- a-InGaZnO4 cooled at a rate of 270 × 10¹² K/s, O atom (bonded to 3 In and 1 Ga; 2.65 Å from the defect) at an O vacancy holding one H (charge -1; as H on metal; the missing O was bonded to 1 In, 1 Ga and 1 Zn; nearest metals Zn at 1.6 Å, In at 2.0 Å, Ga at 2.5 Å, Zn at 3.1 Å and Zn at 3.5 Å): r2SCAN meta-GGA (remark: such values missed their lab check; a learned potential made the glass; it may ionize in a larger cell; metals trap two of the electrons, and in HSE06 such forms are almost never as stable as charge +1; includes a lasting rearrangement of the glass) quadrupole coupling C_Q of ¹⁷O -2.89 MHz, field-gradient asymmetry η 0.46